DFT results

r²SCAN gives Na3HfV2Se6 (#12) a first-neighbor distance r(V–Se) of 2.62 Å, a first-neighbor distance r(Hf–Se) of 2.66 Å and a first-neighbor distance r(Na–Se) of 2.94 Å.

r²SCAN gives FrRb2SiF7 (#127) a first-neighbor distance r(Si–F) of 1.69 Å, a first-neighbor distance r(Rb–F) of 2.89 Å and a first-neighbor distance r(Fr–F) of 2.94 Å.

r2SCAN+rVV10 predicts that C4H9CaCl2N3O11 (P-1) has a first-neighbor distance r(O–H) of 0.97 Å, a first-neighbor distance r(N–H) of 1.01 Å, a first-neighbor distance r(C–H) of 1.08 Å, a first-neighbor distance r(C–O) of 1.26 Å, a first-neighbor distance r(C–N) of 1.33 Å and a first-neighbor distance r(O–Cl) of 1.43 Å.

r²SCAN predicts that La2Pd6Ge (#166) has a first-neighbor distance r(Pd–Ge) of 2.50 Å and a first-neighbor distance r(La–Pd) of 2.97 Å.

r2SCAN+U predicts that quadruple perovskite SmCu3Mn4O12 (Im-3) has a first-neighbor distance r(Mn–O) of 1.93 Å, a first-neighbor distance r(Cu–O) of 1.95 Å and a first-neighbor distance r(Sm–O) of 2.54 Å.

r2SCAN+U+rVV10 predicts that NiMn5O12 (#12) has a first-neighbor distance r(Ni–O) of 1.87 Å and a first-neighbor distance r(Mn–O) of 1.90 Å.

r2SCAN+rVV10 predicts that C6H2O2Br4 (#14) has a first-neighbor distance r(H–O) of 0.98 Å, a first-neighbor distance r(C–O) of 1.35 Å, a closest C–C contact distance of 1.39 Å and a first-neighbor distance r(C–Br) of 1.88 Å.

r2SCAN+rVV10 predicts that Rb2HfBr4F2 (#12) has a first-neighbor distance r(Hf–F) of 1.97 Å, a first-neighbor distance r(Hf–Br) of 2.63 Å and a first-neighbor distance r(Rb–F) of 2.86 Å.

r²SCAN gives LaAu2 (I41/amd) a closest Au–Au contact distance of 2.71 Å and a first-neighbor distance r(La–Au) of 3.20 Å.

r²SCAN predicts that ordered ZrNi2In0.5Ga0.5 (#164) has a first-neighbor distance r(Ni–Ga) of 2.50 Å, a first-neighbor distance r(Ni–In) of 2.53 Å and a first-neighbor distance r(Zr–Ni) of 2.63 Å.

r2SCAN+rVV10 predicts that RaSrBiAt (#160) has a first-neighbor distance r(Sr–Bi) of 3.34 Å, a first-neighbor distance r(Ra–Bi) of 3.53 Å and a first-neighbor distance r(Sr–At) of 3.69 Å.

r²SCAN gives Cd2UOsO8 (#65) a first-neighbor distance r(Os–O) of 1.78 Å, a first-neighbor distance r(U–O) of 1.96 Å and a first-neighbor distance r(Cd–O) of 2.23 Å.

r2SCAN+U predicts that BaMgFeF7 (#14) has a first-neighbor distance r(Fe–F) of 1.88 Å, a first-neighbor distance r(Mg–F) of 1.90 Å and a first-neighbor distance r(Ba–F) of 2.59 Å.

r²SCAN gives Sr6MgAg5 (#71) a first-neighbor distance r(Sr–Ag) of 3.31 Å and a first-neighbor distance r(Sr–Mg) of 3.47 Å.

r²SCAN gives LaYNiPt (#38) a first-neighbor distance r(Ni–Pt) of 2.78 Å, a first-neighbor distance r(Y–Pt) of 2.96 Å and a first-neighbor distance r(La–Ni) of 2.97 Å.

r²SCAN predicts that LaPt3B (#74) has a first-neighbor distance r(Pt–B) of 2.20 Å and a first-neighbor distance r(La–Pt) of 3.10 Å.